First-principles data

* amorphous InGaZnO4 (cooled at 3 K/ps), Ga atom (bonded to 4 O; 1.95 Å from the defect) at an O vacancy holding one H (charge +1; as H on metal; the missing O was bonded to 2 Ga and 1 Zn; nearest metals Ga at 1.8 Å, Ga at 2.0 Å, Zn at 2.7 Å, Zn at 2.9 Å and Zn at 3.2 Å): LAK on r2SCAN geometries (remark: such values missed their lab check; a learned potential made the glass) ⁷¹Ga quadrupolar coupling constant C_Q 17.6 MHz
* am-Ga2O3, Ga atom (bonded to 4 O at 1.79 to 1.89 Å), defect-free, quenched sample 2: r2SCAN (remark: such values missed their lab check; a learned potential made the glass; the sign means little, as η is near 1) ⁷¹Ga quadrupolar coupling constant C_Q 14.1 MHz, EFG asymmetry parameter η 0.98
* amorphous In-Ga-Zn-O (In:Ga:Zn = 1:3:2), Ga atom (bonded to 4 O; 2.28 Å from the defect) at interstitial H (charge -1; as H on metal; nearest metals In at 1.7 Å, Zn at 1.9 Å, Ga at 2.3 Å, Ga at 2.9 Å and In at 3.3 Å): HSE06 on r2SCAN geometries (remark: such values missed their lab check; a learned potential made the glass; usually not the lowest form at this charge) ⁷¹Ga quadrupolar coupling constant C_Q 22.2 MHz